[transition-state theory on r2SCAN+rVV10] amorphous SiO2 of low density, one triplet O2 molecule (remark: not checked against measurements; the glass is a bond-switching model; the search can miss sites where the gas takes an electron or reacts; uncertain by an order of magnitude or more; a real film may be far more permeable; in some cells the top is approximate, as no saddle converged, or what the saddle joins is unconfirmed): log10 of the permeability in mol/(m s Pa) (dilute gas, 25 °C, median over 5 cells) = -10.8, log10 of the permeability in mol/(m s Pa) (dilute gas, 200 °C, median over 5 cells) = -11.5, log10 of the permeability in mol/(m s Pa) (dilute gas, 400 °C, median over 5 cells) = -11.9, log10 of the permeability in mol/(m s Pa) (dilute gas, 900 °C, median over 5 cells) = -12.1